We ran r2SCAN meta-GGA on Na8CmO6 (P-1, No. 2) and found that its net magnetic moment is 6 μB per formula unit and its μ0M is 0.34 T.
We ran r2SCAN meta-GGA on HfIn2 (Cmcm) and found that its main component Vzz of the EFG tensor at Hf is -11.3 ×10²¹ V/m², its asymmetry parameter η of the Hf EFG tensor is 0.99, its Hf NQCC (absolute value) is 919 MHz and its highest Hf NQR frequency is 176 MHz.
We ran r2SCAN+U on BaFe2(SeO3)4 (P2/c, No. 13) and found that its electron DOS effective mass is 12 m_0, its CB effective density of states at 300 K is 1e+21 per cm³, its gap to the next-higher conduction band in the same spin channel is 0.00 eV, its hole mass is 6.4 m_0, its valence band DOS mass is 9.0 m_0 and its effective DOS Nv (T = 300 K) is 6.8e+20 per cm³.
We ran r2SCAN+rVV10 on LiBa2As2 (C2/m, No. 12) and found that its m*h,b is 0.33 m_0, its hole effective mass at 5° from the normal to the bc plane is 1.1 m_0 and its effective hole mass along a direction tilted 5° from the c axis is 3.2 m_0.